Simulation summary

Al2Ni2Co4Nb3Ti (space group Cm) by SG4 (remark: doubtful: the cell and its end members may not have kept one structure) -> excess enthalpy over a mechanical mixture of Cmmm Ti2Co2NiAl and Cmmm Nb2Co2NiAl 15.56 meV/atom